DFT results

We ran r²SCAN+rVV10 on HfPt4Se9Te (P3m1, No. 156) and found that its lowest ω_opt(Γ) (< 0 if imaginary) is 16.60 cm-1. We ran DFT (LDA) on BaMn2As2O (P4/mmm) and found that its magnetization M is 0.00 μ_B/atom. We ran DFT-HSE06 on Lu2InSn3O6 (C2/m, No. 12) (-3% biaxial strain in the (010) plane, other dimensions held) and found that its theoretical band-gap energy is 0.00 eV. When NbVAl (Imma, No. 74) is calculated with SevenNet-0 (machine-learned potential) (remark: doubtful: it relaxed to a cell whose proportions differ from the given one's by over 8%), the V/N is 15.9 A^3/atom. We ran DFT (LDA) on Ba2CaSe3 (P-3m1, No. 164) and found that its CBM effective mass is 0.37 m0. We ran r²SCAN+D4 on Se2Cl (C2/m, No. 12) (remark: doubtful: it includes the strain energy of another functional's geometry) and found that its E_form is -0.16 eV/atom. When In3BN2P2 (P-4m2, No. 115) (+0.75% biaxial strain in the (001) plane) is calculated with DFT-PBEsol, the DOS near EF (about ±0.2 eV) is 0.114 states/eV per atom, the E(ε) − E(0) is 0.856 meV atom⁻¹ and the mean in-plane stress σ∥ (positive = tensile) is 1.123 GPa. When NaLi3Be2TeS3 (Cm) is calculated with optB88-vdW (remark: doubtful: it includes the strain energy of another functional's geometry), the E_mix (ref. NaLi3Be2S4 and NaLi3Be2Te4, both Cm) is 20.20 meV atom⁻¹. We ran GW (G₀W₀@r²SCAN) on Mg2HfO4 (C2/m, No. 12) and found that its theoretical band-gap energy is 6.05 eV. We ran DFT-HSE06 on WPd4 (I4/mmm) and found that its lowest ω_opt(Γ) (< 0 if imaginary) is 78.15 cm-1. We ran r²SCAN+rVV10 on IrPt2Al2 (P-3m1, No. 164) and found that its theoretical band-gap energy is 0.00 eV. When Ni3GaSi2 (P6/mmm, No. 191) is calculated with DFT (LDA), the DOS near EF (about ±0.2 eV) is 0.338 states/eV per atom. When Al4NP3 (Amm2, No. 38) (at 4 GPa) is calculated with DFT-r2SCAN, the maximum distance from Al to its first-shell neighbors is 2.257 Å and the volume change is -3.563 %. When KBaAs (F-43m) is calculated with SCAN, the V/N is 39.6 A^3/atom. When BeZnTe2 (Pmc2_1, No. 26) is calculated with r²SCAN+D3(BJ)-ATM, the ε∞ (isotropic average) is 7.273 and the n_avg (long-wavelength limit, mean over directions) is 2.697. When niobium gallium carbide (Nb2GaC) (R3m, No. 160) is calculated with DFT-r2SCAN, the lowest ω_opt(Γ) (< 0 if imaginary) is 112.5 cm-1. In experiments on SiO2 (amorphous, silica glass), the bulk modulus is 37 GPa. We ran DFT-r2SCAN on β-cristobalite silica (I-42d, No. 122) and found that its K0 is 24 GPa. When alpha-TiPt (+2.25% shear strain between [100] and [010]) is calculated with DFT-PBEsol (remark: without LO-TO splitting), the highest phonon wavenumber at q = 0 (without LO–TO splitting) is 258 cm-1. When LiHfRhGe (F-43m, No. 216) is calculated with PET-OMAD-S (machine-learned potential), the G_VRH is 56.06 GPa, the VRH Young's modulus is 148.9 GPa, the stiffness matrix element C11 is 182.0 GPa, the stiffness matrix element C12 is 125.0 GPa, the stiffness matrix element C44 is 87.94 GPa and the Poisson's ratio (Voigt–Reuss–Hill average) is 0.328. When SrPdAl3 (I4mm, No. 107) (+1.12% shear strain between [001] and [110]) is calculated with DFT-r2SCAN (remark: without LO-TO splitting), the highest phonon wavenumber at q = 0 (without LO–TO splitting) is 308 cm-1. We ran DFT-r2SCAN on ordered Sc0.5Ga0.5N (P3m1, No. 156) (-4.5% uniaxial strain along [1-100]) and found that its lowest ω_opt(Γ) (< 0 if imaginary) is 137.5 cm-1. We ran DFT-PBEsol on MgGa3 (P4/mmm) and found that its K0 is 58 GPa. We ran OFR2 on Ba2Mg3In (R-3m, No. 166) and found that its V/N is 31.4 A^3/atom. When CsCaP (P4/nmm, No. 129) is calculated with MS-PBEl, the theoretical band-gap energy is 2.13 eV.